| crystal | functional | EA − EV [eV] |
|---|---|---|
| 10^20 cm⁻³ Ga-doped germanium grown at a temperature of 800 °C | HSE (25% exact exchange in Si, 33% in Ge) | 0.00983 |